c-In₂O₃, complex of an O self-interstitial and substitutional Hf on the In site, charge 0, spin 1/2, on the In site with 6 O at a mean 2.19 Å, about C1 symmetry, nucleus: In with 6 O at 2.13 to 2.27 Å, 3.11 Å from the atom with the most spin
functional: r²SCAN on HSE06 geometries
remark: this charge is never the stable one
quadrupole coupling eQVzz/h of ¹¹⁵In: 164 MHz
net spin on the atom (in its Voronoi cell): -0.003 electrons

indium gallium zinc oxide InGaZnO₄ in No. 10, complex of a F interstitial and substitutional W on the In site, Ga and Zn ordered in rows, charge +1, spin 1/2, on the In site with 6 O at a mean 2.19 Å, about Cs symmetry, nucleus: In with 6 O at 2.14 to 2.24 Å, 3.31 Å from the atom with the most spin, mean of 2 alike
functional: r²SCAN on HSE06 geometries
remark: sensitive to the k-mesh
quadrupole coupling eQVzz/h of ¹¹⁵In: 183 MHz
net spin on the atom (in its Voronoi cell): 0.025 electrons

gallium nitride GaN, complex of substitutional In on the Ga site and substitutional B on the Ga site, charge +1, spin 1/2, about C1 symmetry, nucleus: In with 4 N at 2.09 to 2.16 Å, part of the defect, 3.83 Å from the atom with the most spin
functional: r²SCAN on HSE06 geometries
quadrupole coupling eQVzz/h of ¹¹⁵In: 85.2 MHz
net spin on the atom (in its Voronoi cell): 0.000 electrons